DFT results

According to rev-vdW-DF2//r2SCAN+rVV10, the reaction SiH3* + H* → SiH2* + H2(g) (elimination from an adsorbed fragment; the group's H leaves with the other site's H) at an atom of a step's edge and a top atom bonded to it (C-SiH3 and Si-H) on 4H-SiC(0001) with single-bilayer steps and hydrogen passivation everywhere but the reaction site (2.62 nm² simulation cell) (remark: not checked against measurements) has an activation barrier (from the start of the path) of 3.01 eV and a reverse barrier (from the adsorbed products) of 1.28 eV. According to HSE06, an O vacancy with added H near the interface of monoclinic HfO2(001) on amorphous SiO2 (0.6 Å into the amorphous SiO2 from interface 1) (remark: one site in one model; not checked against measurements) has a binding energy (positive if bound) relative to a free H atom (charge +1 before and after) of 3.58 eV and a binding energy (positive if bound) relative to a free H atom (charge 0 before and after) of 1.85 eV. At the HSE06 level, interstitial O atom in the vicinity of the a-HfO₂/a-InGaZnO₄ interface (located 0.7 Å from interface 2 within a-InGaZnO₄, at q = +1 bonded to 1 Hf + 1 In + 1 O, at q = -2 bonded to 2 Hf + 1 In) (remark: one site in one model; the defect moves or rebonds away from this site; this method missed its lab check) shows an effective correlation energy U (charge -1) of -0.77 eV. At the r2SCAN+rVV10 level, one Kr atom in Y₂Si₂O₇ in the amorphous state (at one cell's bottleneck, in a ring of 2 Y, 3 Si and 5 O atoms, centred 1.69 Å from the nearest atom of the undisturbed glass, closest contact Kr to O 2.53 Å, at the transition state) (remark: a learned potential made the glass; bonds of the glass change) shows a harmonic wavenumber of the guest with the glass held still (highest mode) of 220 cm-1 and a harmonic wavenumber of the guest with the glass held still (2nd highest mode) of 150 cm-1. According to HSE06 on r2SCAN geometries, an O atom (bonded to 1 In and 3 Ga; 3.46 Å from the defect) at an O vacancy (charge 0; the missing O was bonded to 2 In and 2 Ga; nearest metals Ga at 1.0 Å, Ga at 2.2 Å, In at 2.2 Å, In at 2.8 Å and Ga at 3.2 Å) in a-In-Ga-O (cation ratio In:Ga = 1:5) (remark: such values missed their lab check; a learned potential made the glass) has a quadrupole coupling C_Q of ¹⁷O of 3.91 MHz. According to harmonic transition-state theory on r2SCAN+rVV10//rev-vdW-DF2, the reaction AlH2(iPr-amd)* → AlH(iPr-amd)* + H* on Al/Cu-terminated θ-CuAl2(101) (iPr-amd: N,N'-diisopropylacetamidinate) (remark: the same calculation in rev-vdW-DF2 missed its lab check on barriers) has a log10 of the forward rate constant in s⁻¹ (200 °C) of 10.7, a log10 of the forward rate constant in s⁻¹ (300 °C) of 11.2, a log10 of the forward rate constant in s⁻¹ (400 °C) of 11.5, a log10 of the backward rate constant in s⁻¹ (300 °C, per site at unit coverages) of 8.2 and a log10 of the reaction probability per collision from the gas (300 °C) of 0.0. At the transition-state theory on r2SCAN+rVV10 level, the reaction Si-C + HCl → Si-Cl + H-C of one molecule with one Si-C bond in amorphous Si₄₂C₁₀O₆₄ cell representing H-free SiOC with 9 at.% C (one 1.88 Å bond chosen for a low-energy saddle point, first shell 2 O + 2 C around the attacked Si and 4 Si around the leaving C, whose remaining bonds make angles of 87°, 109° and 139° with that bond) (remark: not checked against measurements; the glass is a bond-switching model; rough, as the saddle's unstable mode wasn't resolved; no tunnelling or back reaction) shows a log10 of the prefactor in s⁻¹ (including the zero-point term, 900 °C) of 11.7. According to HSE06-D3(BJ)//r2SCAN+rVV10, the reaction Sr* + 2 F* + 2 HNMe2(g) → Sr vacancy + Sr(NMe2)2(g) + 2 HF(g) at a top Sr atom (originally bonded to 7 F) on (111) SrF₂ surface (in-plane supercell area: 1.29 nm2) (remark: r2SCAN+rVV10 missed its lab check on which materials etch) has an overall reaction energy per atom removed of 9.92 eV.